{"compound": "BiLaCa", "space_group": "#139", "system": "(1,1) superlattice", "method": "PET-OMAD-S (machine-learned potential)", "ΔE_f [eV/atom]": -0.7}
{"compound": "MoVS4", "space_group": "P-6m2", "method": "r²SCAN", "remark": "doubtful: it includes the strain energy of another functional's geometry", "ΔE_f [eV/atom]": -1.0}
{"compound": "ordered TiTa0.5Nb0.5Ru2", "space_group": "#123", "system": "(2,2) superlattice", "method": "GGA-PBEsol", "ΔE_f [eV/atom]": -0.5}
{"compound": "Ti6BSi2", "space_group": "P-62m", "method": "PET-OMAD-S (machine-learned potential)", "ΔE_f [eV/atom]": -0.7}